crystal  symmetry  method  result
ordered Hf0.25Ti0.75O2  #38  PBE+U  orientationally averaged electronic relative permittivity εr,∞ 5.633; orientationally averaged refractive index in the long-wavelength limit 2.373
hafnium zirconium tin oxide Hf2ZrSnO8  #121  PBE  orientationally averaged electronic relative permittivity εr,∞ 5.161; orientationally averaged refractive index in the long-wavelength limit 2.272; extraordinary minus ordinary refractive index -0.107